Simulation summary

MgZrPdCu (F-43m, cubic), neutral Mg antisite on the Pd site, calculated in a cell of 32 atoms by MS1 → density of states N(E) averaged over approximately EF ± 0.4 eV 0.602 states/eV per atom
MgPd8 (I4/mmm, tetragonal) by PET-OMAD-S (machine-learned potential) → volume 14.7 A^3/atom
Ba2CdSe3 (Pnma, orthorhombic), Ga-for-Cd substitution, 1 out of 8 by PBEsol (remark: doubtful) → ΔE_sub 0.49 eV
Al2Si2S5O (Cm, monoclinic) by PBEsol → formation energy per atom -1.08 eV/atom